Computed values

- Hf2ZnGa (space group Amm2): PET-OMat-S (machine-learned potential) enthalpy of formation -0.34 eV per atom
- Al4InAsSb4 (space group R3m, No. 160), -0.75% [11-20] uniaxial strain: GGA-PBEsol average volume per atom 28.8 Å3/atom